## TiAl3-type TaNi$_3$, single Ni ↔ Ta site swap, charge: 0
r2SCAN results
energy to exchange two nearby atoms: 2.78 eV

## orthorhombic W$_2$MoCoB$_3$ [Cmcm, No. 63], (001)-oriented surface, top layer a half layer of Co, then WB
r2SCAN results
work function: 4.70 eV

## B3 beryllium sulfide, Li incorporated on the Be sublattice
DD-RSH-CAM results
remark: further charges may be stable
transition level above valence band (+1/0): 0.30 eV
transition level below conduction band (+1/0): 4.40 eV
transition level above valence band (0/-1): 0.88 eV
transition level below conduction band (0/-1): 3.82 eV

## triclinic Ba$_4$TiN$_4$ [P-1, No. 2], Ba vacancy, 2i site, fractional coordinates 0.25, 0.73, 0.46, in equilibrium with the competing phases the host would decompose into
r2SCAN with HSE06 band edges results
formation energy with Fermi level at valence band top (charge +1): 2.50 eV
formation energy with Fermi level at valence band top (charge -2): 2.84 eV

## CaCu2S2 [P-3m1], (10-12) surface, ending in S over Cu
r2SCAN results
computed gap at face: 1.46 eV

## hexagonal Dy$_3$CuGeSe$_7$ [P6$_3$, No. 173], antisite Ge on the Dy sublattice
r2SCAN with HSE06 band edges results
remark: further charges may be stable
unpaired electrons outside 4f shells (charge 0): 1
unpaired electrons outside 4f shells (charge -1): 0.00

## orthorhombic ordered PbZr$_{0.2}$Ti$_{0.8}$O$_3$ [Cmm2, No. 35], O vacancy, 2b site (0, 0.5, 0.89), under growth conditions most favorable to the defect
r2SCAN with HSE06 band edges results
remark: further charges may be stable
formation energy with Fermi level in mid gap: 1.42 eV

## ZnSe0.636S0.364 [F-43m], random alloy
r2SCAN results
mixing energy: 7.3 meV/atom
interaction parameter: 0.063 eV per shared site
density: 4.91 g/cm³
volume above Vegard's law: -0.1 %

## half-Heusler NbCoSb, (111)-oriented surface, top layer Sb, then Co and, on the other side, top layer Nb, then Co
r2SCAN results
mean surface energy: 1.18 J/m²
mean tensile surface stress averaged over directions: 3.2 N/m

## orthorhombic Mg$_2$GaPN$_4$ [Pmn2$_1$, No. 31], C incorporated on the N sublattice, 4b site (0.22, 0.81, 0.09), under growth conditions most favorable to the defect
r2SCAN with HSE06 band edges results
formation energy with Fermi level in mid gap: 2.14 eV

## monoclinic selenium [C2/m, No. 12]
r2SCAN+rVV10 results
exfoliation energy: 17.8 meV/Å²
exfoliation energy: 112 meV/atom
layer ionisation energy: 5.30 eV
layer electron affinity: 3.69 eV

## monoclinic Mg$_2$CdTe$_3$ [Cc, No. 9], Mg vacancy, position 4a, x/a = 0, y/b = 0.08, z/c = 0
r2SCAN+rVV10 with HSE06 band edges results
remark: further charges may be stable
emission width at 300 K (electron capture at charge -1): 0.33 eV

## RuAl$_{0.267}$Si$_{0.733}$ [Pm-3m, No. 221], random substitutional alloy
r2SCAN results
mean nearest neighbour distances (Ru–Si): 2.52 Å
mean nearest neighbour distances (Ru–Al): 2.56 Å

## tetragonal tritin tetroxide [P4$_2$/mbc, No. 135], N incorporated on the O sublattice, lattice site 8h, frac. coords 0.1 0.62 0, in the growth limit where the defect forms most readily
r2SCAN with HSE06 band edges results
remark: further charges may be stable
formation energy with Fermi level in mid gap: 1.40 eV

## orthorhombic Ba$_5$Si$_2$N$_6$ [P2$_1$2$_1$2$_1$, No. 19], (001)-oriented surface, top layer Ba, then BaN, from the bulk band edges
r2SCAN results
remark: The ionisation energy lies outside the usual range, so it may be wrong
electron affinity: -0.58 eV

## zircon (ZrSiO$_4$), vacancy–H complex ($\mathrm{V_{O}}$–$\mathrm{H_{i}}$)
HSE06 results
remark: the atom fills the vacancy
metastable transition level above valence band (+2/+1): 0.56 eV
metastable transition level below conduction band (+2/+1): 5.89 eV
metastable transition level above valence band (+1/0): 5.48 eV
metastable transition level below conduction band (+1/0): 0.97 eV

## PrCu3Ru4O12 [Im-3], (100) surface, ending in PrCu2O4 (out of PrCu3O4) over 2 O and, on the other side, ending in Cu (out of PrCu3O4) over 2 O
r2SCAN results
mean surface energy: 1.59 J/m²
mean tensile surface stress averaged over directions: 0.6 N/m

## titanium nitride, Pd at infinite dilution
r2SCAN results
remark: it replaces Ti; with a chemical potential of -2.86 eV for the replaced atom
heat of solution from its element: 3.41 eV

## fluorite calcium fluoride, Na–O complex ($\mathrm{Na_{Ca}}$–$\mathrm{O_{F}}$)
HSE06 results
remark: the host may rearrange around O_F(+2)
binding energy (positive if they attract) (Na_Ca(0) + O_F(+2) → Na_Ca–O_F(+2)): 1.41 eV

## PrTe₂Se [Cmcm], (010)-oriented surface, 2 Te termination above Pr
r2SCAN+rVV10 results
outer atoms move out from slab middle (Te): 0.00 Å

## monoclinic C$_4$H$_6$N$_8$S$_2$ [P2$_1$/c, No. 14], C vacancy, site multiplicity 4, Wyckoff letter e, coordinates 0.4 0.07 0.14
r2SCAN+rVV10 with HSE06 band edges results
zero phonon line (hole capture at charge -1): 3.57 eV
relaxation energy (hole capture at charge -1): 1.35 eV
mean phonon energy (hole capture at charge -1): 35 meV
lower bound on the Huang Rhys factor (hole capture at charge -1): 39.0
classical barrier to nonradiative capture (hole capture at charge -1): 0.91 eV
emission peak if radiative (hole capture at charge -1): 2.22 eV

## Cd3ZnS4 [P-43m], interstitial S
r2SCAN with HSE06 band edges results
unpaired electrons (charge +1): 1
unpaired electrons (charge 0): 0.00

## DyRu₂SiC [Cmcm], (112)-oriented surface, Ru termination above Si
r2SCAN results
tensile surface stress averaged over directions: 1.9 N/m

## orthorhombic lead selenide [Cmcm, No. 63], (001)-oriented surface, top layer PbSe, then PbSe, from the bulk band edges
HSE06 results
electron affinity: 3.69 eV
lab value: PbSe (Fm-3m): electron affinity = 4.2 eV